DFT results

Task: estimate the DFT-r2SCAN result for Na3BrI2 [P1, No. 1] (P1 ordering, 50% unlike pairs) (remark: doubtful: it includes the strain energy of another functional's geometry).
Answer: ΔEf -1.61 eV atom⁻¹

Q: What does DFT-PBEsol give for Ba2Cd4Si3GeO14 [Pm]?
A: The ΔEf is -2.21 eV atom⁻¹.

Q: What does PET-OMat-S (machine-learned potential) give for Na3Ga [P4/mmm] (remark: doubtful: it relaxed to a cell whose proportions differ from the given one's by over 8%)?
A: The ΔEf is 0.02 eV atom⁻¹.

Task: estimate the DFT (LDA) result for LaRuCoSi2 [I-4m2, No. 119].
Answer: ΔEf -0.84 eV atom⁻¹

Q: What does MACE-MPA-0 (machine-learned potential) give for FeCoGa [P63/mmc]?
A: The ΔEf is -0.13 eV atom⁻¹.

Q: What does DFT-PBEsol give for Cu5Co3Ni6 [Cm, No. 8]?
A: The ΔEf is 0.06 eV atom⁻¹.

Task: estimate the LAK result for NbGeSi2O8 [Pm, No. 6] (remark: doubtful: it includes the strain energy of another functional's geometry).
Answer: ΔEf -2.56 eV atom⁻¹

Q: What does DFT-PBEsol give for Ti3Te4 [R-3]?
A: The ΔEf is -0.65 eV atom⁻¹.

Task: estimate the DFT (LDA) result for NaLi2IrH6 [P-3m1, No. 164].
Answer: ΔEf -0.53 eV atom⁻¹

Q: What does DFT-PBEsol give for Mn3C4 [Immm]?
A: The ΔEf is 0.56 eV atom⁻¹.

Task: estimate the DFT-r2SCAN result for Au3Li4 [Immm, No. 71].
Answer: ΔEf -0.54 eV atom⁻¹

Q: What does RPA@r2SCAN give for ZnPd2In [Fm-3m, No. 225] (remark: doubtful: it includes the strain energy of another functional's geometry)?
A: The ΔEf is -0.61 eV atom⁻¹.